cubic perovskite KTaO3 / DFT-PBE / average ε∞ 5.481 / direction-averaged n(0) 2.341 / birefringence (ne − no) 0.000; vs observed: electronic permittivity 4.592, refractive index 2.2 (at 632.8 nm)
AlSb [F-43m] / DFT (r2SCAN) / energy relative to the rock-salt phase -299.5 meV/atom
monoclinic WTaSeTe3 [#6] / LAK (remark: doubtful: it includes the strain energy of another functional's geometry) / ΔEf -0.17 eV atom⁻¹
BaSrRuTiO6 [F-43m] / DFT-PBE / V/N 12.7 Å^3/atom
orthorhombic Cu5NiSn2 [#25], +1.2% [001] uniaxial strain / PET-OMat-S (machine-learned potential) / E(ε) − E(0) 0.383 meV/atom / stress along the uniaxial loading direction (positive for tension) 0.728 GPa
hexagonal AgIn [#187] / PET-OMat-S (machine-learned potential) / V/N 21.5 Å^3/atom
ε-Ti2N [#136], uniaxial [100] strain of +3%, laterally clamped / DFT (LDA) / electronic density of states near the Fermi level (within about 0.2 eV) 0.486 states/eV per atom / E(ε) − E(0) 11.12 meV/atom / stress along the uniaxial loading direction (positive for tension) 9.785 GPa
SiGe [Cm], -1.5% uniaxial strain along [100] / DFT-PBE (remark: doubtful: the gap is so narrow that the bands may be crossed or inverted) / theoretical band gap 0.07 eV; vs observed: Si0.5Ge0.5 (alloy, amorphous): optical gap 1.45 eV (film, hydrogenated a-Si,Ge:H, about 50 at.% Ge, glow discharge, Tauc plot)